DFT results

When the gas-phase ion-pair formation e⁻ + SiCl2(OMe) → SiCl2⁻ + OCH3⁺ (rearranged) + e⁻ is calculated with B2GP-PLYP-D3(BJ)//ωB97X-D3(BJ) (remark: not checked against measurements), the thermochemical threshold energy at 0 K is 9.11 eV.
When trisilylamine adsorbed on hydroxylated monoclinic HfO2(-111), with 2.3 terminal OH and 2.3 bridging OH per nm² (coverage 0.76 per nm², intact) is calculated with r²SCAN+rVV10, the net Bader charge on the adsorbate is 0.18 e and the vacuum level shift on adsorption is 0.18 eV.
We ran HSE06 on r²SCAN geometries on a Ga atom (bonded to 5 O; 3.83 Å from the defect) at interstitial H (charge -1; as H on metal; nearest metals Zn at 1.7 Å, Zn at 1.7 Å, Zn at 2.4 Å, Zn at 3.1 Å and In at 3.1 Å) in amorphous indium gallium zinc oxide with an atomic ratio of In:Ga:Zn = 1:3:2 (remark: such values missed their lab check; a learned potential made the glass; usually not the lowest form at this charge) and found that its quadrupole coupling C_Q of ⁷¹Ga is -24.3 MHz.
We ran r²SCAN+rVV10 on a Cl atom (in ClH2Si; bonded to Si) of the adsorbed product of the step SiH2Cl2 → SiH2Cl* + Cl* on clean Mo(110) (coverage 0.89 per nm²) (remark: the product may have lower forms) and found that its bond length Cl-Si is 2.06 Å and its height above the adsorbate-free surface's top heavy atom is 4.0 Å.
We ran PBEsol ΔSCF on r²SCAN+rVV10 geometries on an O atom (in C3H9GeO3; bonded to C and Ge, and to Cu of the surface; one of 2 alike) of reacted Ge(OMe)4 (split into C3H9GeO3 (on Cu) and CH3O (on Cu)) on clean Cu(111) (coverage 1.14 per nm²) (remark: not checked against measurements; other products may be lower) and found that its core-level O 1s binding-energy shift (relative to O bonded to C and Ge in gaseous Ge(OMe)4, after adding the adsorbate-free surface's work function) is -1.54 eV.
We ran r²SCAN+rVV10 on an antiparallel bilayer of MoS2 with its upper layer shifted 5/6 of the cell's long diagonal from AbA AcA stacking (sites lettered from the bottom, anions in capitals, AbA BaB is at 1/3) (remark: not checked against measurements) and found that its energy relative to AbA BaB stacking is 46.18 meV per unit cell and its interlayer spacing between the facing atomic planes is 3.463 Å.
We ran r²SCAN on the O-site F dopant in amorphous InGaZnO (In/Ga/Zn = 3/2/1) (at an O site originally bonded to Ga at 2.00 Å, In at 2.15 Å, In at 2.17 Å, In at 2.23 Å) (remark: a learned potential made the glass; not checked against measurements; one site in one model) and found that its reaction energy of filling the O vacancy (negative if favourable) (from ½F2, charge 0 when empty and +1 when filled, Fermi level at the conduction band minimum) is -5.19 eV and its reaction energy of filling the O vacancy (negative if favourable) (from ½F2, charge +2 when empty and +1 when filled, Fermi level at the conduction band minimum) is -4.00 eV.
When the Σ79 (10 7 3)[-111] symmetric tilt grain boundary in bcc W is calculated with r²SCAN (remark: this method missed its lab check), the grain boundary energy is 2.728 J/m² and the excess volume per area is 0.32 Å.
When wurtzite GaN with Mg on 16.7% of the cation sites and Hf on 16.7% of the cation sites ((0001) film at -2% biaxial strain, one quasi-random Ga32Mg8Hf8N48 cell) is calculated with r²SCAN+rVV10, the effective coordination number of N is 3.9 and the mean bond length of N is 1.969 Å.
When a C atom (in C4H12NSi; bonded to 3 H and C; one of 2 alike) of reacted SiH3(NEt2) (split into C4H12NSi (on Al and O) and H (on Al)) on clean α-Al$_{2}$O$_{3}$(0001) slab (coverage 0.73 per nm²) is calculated with HSE06 ΔSCF on r²SCAN+rVV10 geometries (remark: its lab check passed, but had no case like this; other products may be lower), the core-level C 1s binding energy (from the vacuum level of the adsorbate-free surface, calibrated to one measured line) is 290.03 eV.
We ran r²SCAN+rVV10 on the etch step (*O)2SiF2 + CF4(g) → (*O)SiF3 + *OCF3 (CF4 breaking the Si-O back bond; once the site has reacted with 1 HF) on α-cristobalite SiO2(101) with 4.9 single silanols per nm² (1.63 nm² cell) (remark: so low a frequency is only rough) and found that its lower bound on the transition state's imaginary frequency is 194 cm-1.
We ran CCSD(T)//ωB97X-D3(BJ) on the gas-phase dissociation CF2BrCF2Br → CF2BrCFBr + F (parent molecule: 1,2-dibromotetrafluoroethane) (remark: not checked against measurements) and found that its bond dissociation energy at 0 K is 4.89 eV.
We ran HSE06 (partly with r²SCAN force constants) + T-matrix and Boltzmann transport on a boron-on-beryllium substitution in wurtzite BeO (P6$_{3}$mc, #186) (charge +1, no free-carrier scattering, 1e20 defects/cm³) (remark: the same calculation in r2SCAN missed its lab check on dopants that give free carriers; the defect's scattering is probably a little low) and found that its mean phonon-defect scattering rate from the force-constant change alone (3 THz) is 0.032 ns⁻¹, its mean phonon-defect scattering rate from the force-constant change alone (4 THz) is 0.13 ns⁻¹, its mean phonon-defect scattering rate from the force-constant change alone (6 THz) is 1.1 ns⁻¹, its mean phonon-defect scattering rate from the force-constant change alone (8 THz) is 4.9 ns⁻¹, its mean phonon-defect scattering rate from the force-constant change alone (12 THz) is 42 ns⁻¹ and its mean phonon-defect scattering rate from the force-constant change alone (16 THz) is 83 ns⁻¹.
We ran r²SCAN on interstitial hydrogen diffusion in Si (path: the lowest for long-range travel, charge +1) (remark: this method missed its lab check) and found that its migration volume (positive if pressure raises the barrier) is -5.2 Å³, its slope of the migration barrier with tensile biaxial strain in the (001) plane (minimum over orientations) is 32 meV/%, its slope of the migration barrier with tensile biaxial strain in the (001) plane (maximum over orientations) is 44 meV/%, its slope of the migration barrier with tensile strain under uniaxial stress along [110] (minimum over orientations) is 3 meV/% and its slope of the migration barrier with tensile strain under uniaxial stress along [110] (maximum over orientations) is 27 meV/%.
We ran ωB97M-V/SMD//B3LYP-D4 on the second transition state of Si-N bond breaking during aqueous etching of SiCN with HF (modeled by the Si(CH$_{3}$)$_{2}$(NH$_{2}$)-NHSiH$_{3}$ cluster) (3 further explicit waters, etchant at 1 mol/L, associative path; at this point: H transfer) and found that its Si-N Wiberg bond order (bond to the leaving group) is 0.52, its intrinsic atomic orbital charge on the central Si is 1.65 e and its intrinsic atomic orbital charge on the leaving N is -1.02 e.
When Zn substituting for Si at the (112)[1-10] symmetric tilt grain boundary in C11b MoSi2 (one solute atom per 0.82 nm²) is calculated with GGA-PBEsol (remark: not checked against measurements), the segregation energy from a substitutional site in bulk MoSi2 (negative if bound) (most stable site) is -0.25 eV.
We ran HSE06 on r²SCAN geometries on an O atom (neighbours Ga at 1.85 Å (which has 4 O), In at 2.14 Å (4 O), Zn at 2.17 Å (4 O), Zn at 2.48 Å (5 O); 1.66 Å from the defect) at an O vacancy (charge +1; the missing O was bonded to 1 In, 1 Ga and 1 Zn; nearest metals In at 1.8 Å, Ga at 2.2 Å, Zn at 2.2 Å, Zn at 2.8 Å and Ga at 3.0 Å) in amorphous InGaZnO4 (cooled at 3 K/ps) (remark: a learned potential made the glass; it may ionize in a larger cell; this form is never the stable one in HSE06) and found that its net s spin on the atom (in its PAW sphere) is 0.010 electrons and its net p spin on the atom (in its PAW sphere) is 0.063 electrons.
When the reaction TaCp(CO)4(g) + 2/3 Si3H8(g) → TaSi2(s) + 5/2 C2H4(g) + 4 CO(g) + 1/6 H2(g) is calculated with CCSD(T) with measured sublimation enthalpies and rev-vdW-DF2's formation energy of the solid, the reaction enthalpy at 298 K is 0.17 eV.
When the reaction Co(Me-amd)2(g) + SiH3CH3(g) → CoSi(s) + HMe-amd(g) + CH3NCNCH3(g) + C2H4(g) + 2 H2(g) (HMe-amd: N,N'-dimethylacetamidine, Me-amd: N,N'-dimethylacetamidinate) is calculated with rev-vdW-DF2 (remark: this method missed its lab check, putting depositions too far uphill), the electronic reaction energy is -0.06 eV, the reaction free energy with each gas at 1 bar (200 °C) is -2.04 eV, the reaction free energy with each gas at 1 bar (300 °C) is -2.40 eV and the reaction free energy with each gas at 1 bar (400 °C) is -2.77 eV.
We ran PW6B95-D3(BJ)//ωB97X-D3(BJ) on the gas-phase protolysis Al(CH3)3 + HCOOH → Al(HCOO)(CH3)2 + CH4 (remark: the same calculation in ωB97M-V missed its lab check on activation energies) and found that its activation enthalpy at 298 K (from separated reactants, singlet path) is -74.8 kJ/mol.
We ran harmonic transition-state theory on r²SCAN+rVV10//rev-vdW-DF2 on splitting of chemisorbed CH$_{2}$C into adsorbed CHC and a hydrogen adatom on Si-terminated NiSi$_{2}$(111) (remark: the same calculation in rev-vdW-DF2 missed its lab check on barriers) and found that its log10 of the forward rate constant in s⁻¹ (200 °C) is 0.4, its log10 of the forward rate constant in s⁻¹ (300 °C) is 2.9, its log10 of the forward rate constant in s⁻¹ (400 °C) is 4.6 and its log10 of the backward rate constant in s⁻¹ (300 °C, per site at unit coverages) is 6.3.
When the gas-phase ion-pair formation e⁻ + TaCl(NH2) → Ta(NH2)⁺ + Cl⁻ + e⁻ is calculated with B2GP-PLYP-D3(BJ)//ωB97X-D3(BJ) (remark: not checked against measurements; a ground state's spin is unsure), the thermochemical threshold energy at 0 K is 8.40 eV.
We ran HSE on tellurium atom replacing sulfur in a free-standing 1T-ZrS$_{2}$ monolayer and found that its most stable charge with Fermi level in mid gap is 0.00 e, its highest stable charge is 2 e and its lowest stable charge is 0.00 e.
We ran LAK + Boltzmann transport with a constant mean free path on tetragonal Ba1 Mg4 Si3 (P4/mmm, #123) (r2SCAN structure) (remark: the same calculation in r2SCAN missed its lab check; its Fermi surface is small, so slight doping could change this greatly) and found that its apparent carrier density from the size of the mean Hall coefficient at 295 K is 0.0380 ×10²² cm⁻³ and its Hall mobility at 295 K per nm of mean free path is 7.47 cm²/(V s).